Simulation summary

Al2 Bi1 O6 Rb1 in C2/m, no. 12 / HSE06 / calculated smallest valence-to-conduction band separation at the same k-point 4.23 eV
H2 Pd1 Rb2 in I4/mmm, no. 139 / HSE06 / calculated energy gap 1.75 eV